Computed values

- In$_{2}$O [Pn$\bar{3}$m, cubic]: PBE+SOC V/N 22.6 Å³/atom
- tetragonal Ag$_{2}$HgI$_{4}$, under biaxial strain of +2.4% in the (001) plane: PET-OMat-S (machine-learned potential) strain energy per atom 1.951 meV per atom, mean in-plane stress σ$_{∥}$ (positive = tensile) 0.307 GPa